formula & space group & case & method & remark & result \\
\hline
rock-salt InSb & - & - & MS2 & - & mean density of states in a window of roughly ±0.2 eV centred on EF 0.630 states/eV per atom; Fermi-surface average of vF 9.929 10⁵ m/s \\
Sn2SeTe3 & P3m1 & - & PBE+D3(BJ) & - & mean density of states in a window of roughly ±0.2 eV centred on EF 0.538 states/eV per atom \\
TaWN2 & Imm2 & shear strain of +6.75% between the [100] and [001] directions & PBEsol & - & mean density of states in a window of roughly ±0.2 eV centred on EF 0.355 states/eV per atom; Fermi-surface average of vF 5.323 10⁵ m/s \\
MnCoNi6 & P4/mmm & under uniaxial strain of +3% in the [001] direction & PBE & - & mean density of states in a window of roughly ±0.2 eV centred on EF 1.151 states/eV per atom; degree of spin polarisation around EF -65.81 %; largest on-site spin moment 3.389 μB; strain energy Es 5.044 meV per atom; longitudinal stress in uniaxial tension (+) or compression (−) 4.767 GPa \\
Mg6CuSn & Amm2 & +1% biaxial strain parallel to (001) & PBE+D3(BJ) & - & mean density of states in a window of roughly ±0.2 eV centred on EF 0.360 states/eV per atom \\
C54 TiSi2 & - & pressurized to 6 GPa & revPBE & - & mean density of states in a window of roughly ±0.2 eV centred on EF 0.363 states/eV per atom \\
CoNiSi4 & P4/mmm & under uniaxial strain of +0.75% in the [001] direction & PBE & - & mean density of states in a window of roughly ±0.2 eV centred on EF 0.202 states/eV per atom \\
ScAg2Mg & Fm-3m & - & LDA & - & mean density of states in a window of roughly ±0.2 eV centred on EF 0.733 states/eV per atom; Fermi-surface average of vF 4.893 10⁵ m/s \\
L1₀-ordered AuAg & - & under uniaxial strain of +1.5% in the [100] direction & PBE+D3(BJ) & - & mean density of states in a window of roughly ±0.2 eV centred on EF 0.266 states/eV per atom; Fermi-surface average of vF 12.56 10⁵ m/s; strain energy Es 1.112 meV per atom; longitudinal stress in uniaxial tension (+) or compression (−) 1.160 GPa \\
MoP & P-6m2 & -1.5% biaxial strain in the (0001) plane & r2SCAN & - & mean density of states in a window of roughly ±0.2 eV centred on EF 0.342 states/eV per atom; Fermi-surface average of vF 6.848 10⁵ m/s; strain energy Es 8.525 meV per atom; mean biaxial stress (tension positive) -6.410 GPa \\
BaSrMo2O6 & P4/mmm & - & LDA & doubtful & mean density of states in a window of roughly ±0.2 eV centred on EF 0.353 states/eV per atom \\
RbBiO3 & Pm-3m & - & SCAN & doubtful & mean density of states in a window of roughly ±0.2 eV centred on EF 0.355 states/eV per atom \\